Ge diffusion along the Σ7 (21-30)[0001] symmetric tilt grain boundary in hcp Ru; RPBE (remark: the same calculation in r2SCAN missed its lab check; may depend on the cell's width); migration barrier of the Ge interstitial or interstitialcy (along [4-510]): 3.05 eV